First-principles data

r²SCAN gives Co2TaSi3 (P-4m2) a density of states within about 0.2 eV of the Fermi level of 0.391 states/eV per atom. MS0 predicts that Ru3Al2Si (Cmmm) has a density of states within about 0.2 eV of the Fermi level of 0.559 states/eV per atom. LDA predicts that KBrCl2 (R-3m) has a static dielectric constant of 11.1. r²SCAN+D4 gives ordered InSe0.5S0.5 (Cm) (ε_[010] = +2%, uniaxial) a calculated band gap of 1.43 eV. N12 predicts that Sc4SbTe4 (C2/m) (-1% uniaxial strain along [001]) has a volume of 25.9 Å³ per atom. GGA-PBEsol gives In6PAs5 (C222) a formation energy of -0.20 eV per atom. GGA-PBEsol predicts that ZnAgCu (P3m1) has a resistivity times mean free path, ρλ (mean over directions) of 8.243 10⁻¹⁶ Ω m², a resistivity times mean free path, ρλ (in the basal plane) of 8.419 10⁻¹⁶ Ω m², a resistivity times mean free path, ρλ (along c) of 7.912 10⁻¹⁶ Ω m², a Poisson's ratio (Hill average) of 0.362, a longitudinal speed of sound in a polycrystal of 4.344 km/s and a transverse speed of sound in a polycrystal of 2.018 km/s. rVV10 predicts that HfPt3S8 (P-3m1) has an elastic constant C13 of 23.68 GPa, an elastic constant C33 of 37.31 GPa, an elastic constant C44 of 18.85 GPa and a Poisson's ratio (Hill average) of 0.235. r²SCAN predicts that FrLaO2 (P63/mmc) has a mean electron effective mass of 0.49 electron masses. r²SCAN gives Sr2CaCu (P4mm) (constrained to the Sr2CaAu lattice) a Drude plasma energy (mean over directions) of 3.447 eV, a Drude plasma energy (in the basal plane) of 3.225 eV, a Drude plasma energy (along c) of 3.854 eV, a resistivity times mean free path, ρλ (mean over directions) of 21.96 10⁻¹⁶ Ω m², a resistivity times mean free path, ρλ (in the basal plane) of 23.33 10⁻¹⁶ Ω m² and a resistivity times mean free path, ρλ (along c) of 19.65 10⁻¹⁶ Ω m². HSE predicts that zinc aluminate spinel (Fd-3m) (biaxial ε∥ = -1.5%, (001) plane) has a calculated smallest direct gap of 6.095 eV. PET-OMat-S (machine-learned potential) predicts that MgLaAu2Zn2 (P-3m1) has a shear modulus (Hill average) of 24.82 GPa, a Young's modulus (Hill average) of 66.87 GPa, an elastic constant C11 of 127.2 GPa, an elastic constant C12 of 72.76 GPa, an elastic constant C13 of 48.61 GPa and an elastic constant C33 of 86.23 GPa. r²SCAN predicts that potassium metaniobate (Amm2) (biaxial ε∥ = -1.2%, (001) plane) has a longest distance from K to its first shell of neighbours of 3.044 Å and a strain normal to the (001) plane of 0.843 %. LDA predicts that BaTiN2 (P4/nmm) has a formation energy of -1.90 eV per atom. HSE gives Mo4MgGeC2 (P-6m2) a calculated band gap of 0.00 eV. r²SCAN+rVV10 predicts that TaNi5 (Cmmm) (-1.5% biaxial strain in the (001) plane) has a density of states within about 0.2 eV of the Fermi level of 0.774 states/eV per atom, an energy relative to the unstrained cell of 5.252 meV/atom and a mean in-plane stress, positive in tension of -4.971 GPa. HSE predicts that In6WO12 (R-3) (ε_[0001] = -2.4%, uniaxial) has a calculated band gap of 3.80 eV. LDA predicts that KAlSe2 (I4/mcm) has a formation energy of -1.14 eV per atom. GGA-PBEsol predicts that Ba2CdTeO6 (R-3) ((0001) biaxial strain, ε∥ = +3.6%, ε⊥ = 0) (remark: doubtful) has a mean electronic relative permittivity of 4.966 and a long-wavelength refractive index (mean over directions) of 2.229. optPBE-vdW gives Pd5In (P-6m2) a density of states within about 0.2 eV of the Fermi level of 1.594 states/eV per atom. LDA predicts that Cu3Al2 (I4/mmm) has a volume of 12.1 Å³ per atom. GGA-PBEsol predicts that tiemannite (mercury(II) selenide) has a mean lattice thermal conductivity at 300 K of 1.475 W/(m K) and a mean lattice thermal conductivity at 300 K with a single isotope of each element of 1.478 W/(m K). In experiments on it, the thermal conductivity is 1 W/(m K) (300 K). optPBE-vdW gives ZnHg3Te4 (R3m) a volume of 35.5 Å³ per atom. r²SCAN predicts that CdMg2O3 (P3m1) has a lattice constant a of 3.315 Å, a lattice constant c of 8.343 Å, a density of 4.370 g/cm³, a mean distance to the nearest neighbour of 1.998 Å and a mean distance from O to its 4 nearest neighbours of 2.054 Å.